Computed values

When ordered Sc0.2In0.6Ga0.2N (R3m) (ε_biax = -1.5% in the (0001) plane) is calculated with HISS, the theoretical electronic band gap is 2.22 eV.